First-principles data

F diffusion in bulk Ru by GGA-PBEsol (remark: the same calculation in r2SCAN missed its lab check) -> energy of the substitutional F above the most stable state of F there 0.00 eV, energy of the interstitial F above the most stable state of F there 1.48 eV